Simulation summary

* intermetallic SrCaAg (001) (space group #12), 14.5-Å-thick slab: HSE06 density of states within about 0.2 eV of the Fermi level 0.696 states/eV per atom
* ZnNaSO4F (space group #15), neutral Na vacancy (V_Na), 32 atoms per supercell, pure elements as reference: LDA (remark: doubtful: it includes the strain energy of another functional's geometry) formation energy 5.4 eV
* Mg4Au2Zn (space group R-3m), In substituting for Zn, 1 in 7: r2SCAN lattice constant a 4.589 Å, lattice constant c 22.05 Å, mean distance from the doped site to its 14 nearest neighbours 3.039 Å, change in volume per atom 0.957 %
* intermetallic SrCaSn (110) (space group #216), 8.2-Å-thick slab: HSEsol calculated band gap 0.4 eV
* intermetallic Ti2TaRu3 (space group #65): optB88-vdW density of states within about 0.2 eV of the Fermi level 0.702 states/eV per atom
* manganese zinc oxide MnZn2O3 (space group #9): PBEsol+DMFT largest lasting moment of a d shell in the paramagnet 4.814 μB, largest instantaneous moment of a d shell 4.832 μB
* PbSnBeMgP4 (space group #82): PBEsol bulk modulus 65 GPa
* titanium tantalum niobium carbide Ti4TaNb3C8 (space group #12), neutral Nb vacancy (V_Nb) (site 1 of 2), 48-site supercell: PBEsol density of states within about 0.4 eV of the Fermi level 0.259 states/eV per atom
* FeCoNi2 (space group P-3m1), (11-20) surface, 7.4 Å film: r²SCAN+rVV10 density of states within about 0.2 eV of the Fermi level 0.987 states/eV per atom, spin polarisation near the Fermi level -66.75 %, largest spin moment on one atom 3.254 μB
* Y8CoIr3Pd2 (space group Pm): HISS volume 22 Å³/atom
* Ni2SiO4 spinel, Ni-site Mg (Mg_Ni), substitution level 1/8: r²SCAN+rVV10 net spin moment of the cell 14 μB, largest spin moment on one atom 1.659 μB
* ZrHf3S5Te3 (space group #6), Te-site I (I_Te) (next to 2 Hf and 1 Zr), substitution level 1/6: vdW-DF2 (remark: doubtful: it includes the strain energy of another functional's geometry) substitution energy -0.7 eV